{"compound": "Ca8IrBi2", "space_group": "C2/m", "system": "193Ir Mössbauer spectrum", "method": "r2SCAN meta-GGA", "isomer shift against Ir metal (Ir) [mm/s]": 2.00}
{"compound": "V4Mo", "space_group": "R-3m, no. 166", "method": "r2SCAN meta-GGA", "net magnetic moment [μB/atom]": 0.0}
{"compound": "Hf3CTe", "space_group": "Cmcm, no. 63", "method": "r2SCAN meta-GGA", "absorption of a small sphere in water (400 to 700 nm) [μm²/μm³]": 17, "absorption of a small sphere in water (700 to 1350 nm) [μm²/μm³]": 5.4}
{"compound": "Mg5Pt10Si16", "space_group": "F-43m, no. 216", "method": "r2SCAN meta-GGA", "states at Fermi level with spin-orbit coupling [per eV per atom]": 0.16, "cohesive energy with spin-orbit coupling [eV/atom]": 4.94}